{"compound": "Ti3Zn2Ga", "space_group": "#123", "system": "biaxially strained by +0.75% in the (001) plane", "method": "AM05", "density of states within about 0.2 eV of the Fermi level [states/eV per atom]": 0.951, "energy relative to the unstrained cell [meV/atom]": 0.717, "mean in-plane stress, positive in tension [GPa]": 0.935}
{"compound": "R-Nb2O5", "space_group": "C2/m", "method": "rVV10", "highest zone-centre vibration of the computed cell [cm⁻¹]": 853.4}
{"compound": "Nb2VCN2", "space_group": "#8", "method": "PET-OMat-S (machine-learned potential)", "remark": "without LO-TO splitting", "top optical phonon [cm⁻¹]": 651}
{"compound": "Ba2TiSnO6", "space_group": "#38", "method": "HSE06 hybrid DFT", "volume [Å³ per atom]": 13.5}
{"compound": "Au4Ag3", "space_group": "#139", "method": "vdW-DF3-opt2", "density of states within about 0.2 eV of the Fermi level [states/eV per atom]": 0.299}
{"compound": "Sc6CoNi3Zn2", "space_group": "#107", "method": "DFT (PBEsol)", "volume [Å³ per atom]": 16.0}
{"compound": "ordered Mg0.75Cd0.25O", "space_group": "#47", "system": "+1.5% uniaxial deformation along [100]", "method": "PBEsol+D3", "energy relative to the unstrained cell [meV/atom]": 1.723, "uniaxial stress, positive in tension [GPa]": 3.600}
{"compound": "Ga2Se5", "space_group": "I4/m", "method": "AM05", "volume [Å³ per atom]": 24.9}
{"compound": "InGaB3P5", "space_group": "#8", "system": "at the lattice parameters of InGaB3As5", "method": "HSE06 hybrid DFT", "computed band gap [eV]": 1.24}
{"compound": "Sr4CoAu", "space_group": "P4/mmm", "method": "HSEsol", "computed band gap [eV]": 0.00}
{"compound": "HfTi5Mo2Ga4", "space_group": "C2/m", "system": "+1.6% biaxial strain in the (001) plane", "method": "PET-OMAD-S (machine-learned potential)", "remark": "without LO-TO splitting", "top optical phonon [cm⁻¹]": 291}
{"compound": "CaCu4P2", "space_group": "R-3m", "method": "DFT (PBEsol)", "remark": "without LO-TO splitting", "top optical phonon [cm⁻¹]": 290}
{"compound": "RuIr", "space_group": "#123", "method": "PET-OMAD-S (machine-learned potential)", "remark": "without LO-TO splitting", "top optical phonon [cm⁻¹]": 167}
{"compound": "Lu2InSe", "space_group": "#166", "method": "DFT (PBEsol)", "resistivity times mean free path, ρλ (mean over directions) [10⁻¹⁶ Ω m²]": 18.31, "resistivity times mean free path, ρλ (in the basal plane) [10⁻¹⁶ Ω m²]": 17.45, "resistivity times mean free path, ρλ (along c) [10⁻¹⁶ Ω m²]": 20.30, "Poisson's ratio (Hill average)": 0.289, "longitudinal speed of sound in a polycrystal [km/s]": 3.597, "transverse speed of sound in a polycrystal [km/s]": 1.960}
{"compound": "TiIr2In", "space_group": "#139", "method": "PET-OMAD-S (machine-learned potential)", "elastic constant C44 [GPa]": 112.1, "Poisson's ratio (Hill average)": 0.315, "longitudinal speed of sound in a polycrystal [km/s]": 4.834, "transverse speed of sound in a polycrystal [km/s]": 2.510, "elastic Debye temperature [K]": 335.9}
{"compound": "ordered AlAs0.5Sb0.5", "space_group": "#156", "system": "pressurized to 0.5 GPa", "method": "HSE06 hybrid DFT", "computed band gap [eV]": 0.99}
{"compound": "ordered CrS1.5Se0.5", "space_group": "#156", "system": "pressurized to 4 GPa", "method": "r2SCAN+D3(BJ)", "lattice constant a [Å]": 3.044, "lattice constant c [Å]": 11.71, "density [g/cm³]": 4.930, "mean distance to the nearest neighbour [Å]": 2.286, "shortest distance from Cr to its first shell of neighbours [Å]": 2.259, "longest distance from Cr to its first shell of neighbours [Å]": 2.380}
{"compound": "KNa2ZnH5", "space_group": "#71", "method": "r2SCAN meta-GGA", "static permittivity": 13.6}
{"compound": "TeSe2", "space_group": "#5", "system": "biaxially strained by -2.25% in the (010) plane", "method": "PET-OMAD-S+D3(BJ) (machine-learned potential)", "remark": "doubtful: it relaxed to a cell whose proportions differ from the given one's by over 8%", "volume [Å³ per atom]": 23.8}
{"compound": "Ti3CuB4", "space_group": "Pmmm", "method": "PET-OMAD-S (machine-learned potential)", "lowest optical phonon at the zone centre (negative if imaginary) [cm⁻¹]": 172.7}
{"compound": "MgBe2Se2S", "space_group": "#9", "method": "HSE06 hybrid DFT", "remark": "doubtful: it includes the strain energy of another functional's geometry", "energy of mixing from MgBe2Se3 and MgBe2S3 in the Cc structure [meV/atom]": -7.631}
{"compound": "Ta2WN3", "space_group": "#8", "method": "DFT (PBEsol)", "energy of formation [eV per atom]": -0.99}
{"compound": "ordered Mg0.5Zn0.25Cd0.25Te", "space_group": "#6", "system": "(001) biaxial strain, ε_∥ = +2.4%, ε_⊥ = 0", "method": "DFT (PBEsol)", "energy relative to the unstrained cell [meV/atom]": 9.964, "mean in-plane stress, positive in tension [GPa]": 1.971}
{"compound": "Sc2HfAu", "space_group": "P4/mmm", "method": "MACE-MPA-0 (machine-learned potential)", "volume [Å³ per atom]": 21.3}